crystal, symmetry, system, functional, result, observed
tolovkite (IrSbS), -, -, r2SCAN+rVV10, density 10.37 g/cm³; ΔE vs. competing phases -119 meV per atom; E_coh 5.09 eV/atom, density = 10.5 g/cm³ (tolovkite)
CsPbScO₄, P2₁/m, -, r2SCAN+rVV10, density 5.76 g/cm³; ΔE vs. competing phases 35 meV per atom; E_coh 4.99 eV/atom, -
MnV₂Cl₆, Pnn2, -, r2SCAN+U+rVV10, density 3.11 g/cm³; ΔE vs. competing phases 51 meV per atom, -
LaEuAs, I4/mmm, -, r2SCAN meta-GGA, density 6.94 g/cm³; E_coh 4.12 eV/atom; Fermi-level density of states 0.74 per eV per atom, -
CsNiCl₃ (caesium nickel chloride), P6₃/mmc, -, r2SCAN+U+rVV10, density 3.82 g/cm³; ΔE vs. competing phases -57 meV per atom, -
U2CSe2, Pnma, -, r2SCAN+rVV10, density 10.46 g/cm³; ΔE vs. competing phases 182 meV per atom; E_coh 6.07 eV/atom; Fermi-level density of states 0.52 per eV per atom, -
(H₃O)F, Pnma, -, r2SCAN+rVV10, density 1.74 g/cm³; ΔE vs. competing phases -18 meV per atom; E_coh 3.51 eV/atom, -
MnGeF₈, C2/m, -, r2SCAN+U, density 3.89 g/cm³; ΔE vs. competing phases 29 meV per atom, -
NbNiB, Cmcm, -, r2SCAN meta-GGA, density 8.11 g/cm³; ΔE vs. competing phases 13 meV per atom; E_coh 6.35 eV/atom; Fermi-level density of states 0.41 per eV per atom, -
TiAl4C4, P-3m1, -, DFT (PBE), density 3.33 g/cm³; ΔE vs. competing phases 63 meV per atom; E_coh 5.80 eV/atom; Fermi-level density of states 0.22 per eV per atom, -
NdCd, Pm-3m, -, r2SCAN meta-GGA, density 7.51 g/cm³; ΔE vs. competing phases -36 meV per atom; Fermi-level density of states 0.94 per eV per atom, -
IrAl₃, Pm3̄n, -, DFT (PBE), density 7.71 g/cm³; ΔE vs. competing phases 52 meV per atom; E_coh 5.01 eV/atom; Fermi-level density of states 0.18 per eV per atom, -
Ti₃Fe₃Ge₂Si, P6̄2m, -, r2SCAN meta-GGA, density 6.53 g/cm³; ΔE vs. competing phases -9 meV per atom; E_coh 5.06 eV/atom; Fermi-level density of states 0.45 per eV per atom, -
half-Heusler LiAlSi, -, -, DFT (PBE), density 1.97 g/cm³; E_coh 3.42 eV/atom, -
O3-sodium cobalt oxide, R3̄m, -, r2SCAN meta-GGA, density 5.10 g/cm³; ΔE vs. competing phases -52 meV per atom; E_coh 4.46 eV/atom, -
Te, Pm-3m, -, DFT (PBE), density 6.47 g/cm³; ΔE vs. competing phases 45 meV per atom, Te (hcp): density = 6240 kg/m³
TiVO₃, R3̄, -, r2SCAN meta-GGA, density 4.74 g/cm³; ΔE vs. competing phases -38 meV per atom; E_coh 6.56 eV/atom, -
Ac₂NiTiO₆, R3̄, -, r2SCAN meta-GGA, density 8.67 g/cm³; ΔE vs. competing phases -52 meV per atom; E_coh 6.55 eV/atom, -
CsPdF₆, R3̄, -, r2SCAN meta-GGA, density 4.32 g/cm³; E_coh 3.06 eV/atom; Fermi-level density of states 0.77 per eV per atom, -
Ni₅CuSiAs₂, Amm2, -, r2SCAN meta-GGA, density 8.15 g/cm³; E_coh 4.45 eV/atom; Fermi-level density of states 0.51 per eV per atom, -
NiPt₂Zn, I4/mmm, -, r2SCAN meta-GGA, density 15.63 g/cm³; ΔE vs. competing phases 6 meV per atom; E_coh 4.75 eV/atom; Fermi-level density of states 0.62 per eV per atom, -
Ba₄Fe₃HfO₁₂, Cm, -, HSE06 hybrid DFT, density 6.94 g/cm³, -
ZrTi₂S₆, P3̄1m, -, optB86b-vdW, density 3.49 g/cm³; ΔE vs. competing phases 17 meV per atom, -
PHClF, P1̄, -, r2SCAN+D4, density 1.87 g/cm³; ΔE vs. competing phases 151 meV per atom, -
YBi2Cu2O4Se2, I4/mmm, -, r2SCAN+rVV10, density 7.80 g/cm³; ΔE vs. competing phases -62 meV per atom; E_coh 4.72 eV/atom; Fermi-level density of states 0.20 per eV per atom, -
rock-salt lanthanum monoantimonide, Fm3̄m, no spin, r2SCAN meta-GGA, density 6.12 g/cm³; E_coh 4.77 eV/atom; Fermi-level density of states 0.06 per eV per atom, "LaSb (Fm-3m): cohesive energy = 913 kJ/mol, or 4.73 eV per atom (heats of formation)"
BaMo₃Se₃, P6₃/m, -, r2SCAN meta-GGA, density 6.91 g/cm³; E_coh 4.77 eV/atom; Fermi-level density of states 0.35 per eV per atom, -
LiMnN, P4₂/mmc, -, r2SCAN meta-GGA, density 4.24 g/cm³; ΔE vs. competing phases 105 meV per atom; E_coh 3.69 eV/atom, -
NaAgO2, Cmme, -, r2SCAN meta-GGA, density 5.03 g/cm³, -
YCu₃Co₄O₁₂, Im3̄, -, r2SCAN+U, density 6.59 g/cm³; ΔE vs. competing phases 12 meV per atom, -
NaMn₂F₆, P4₂/mnm, -, DFT (PBE), density 3.47 g/cm³; ΔE vs. competing phases 8 meV per atom; E_coh 4.27 eV/atom; Fermi-level density of states 0.22 per eV per atom, -
CsRbNaSb, F-43m, -, r2SCAN+rVV10, density 4.04 g/cm³; ΔE vs. competing phases 26 meV per atom; E_coh 1.92 eV/atom, -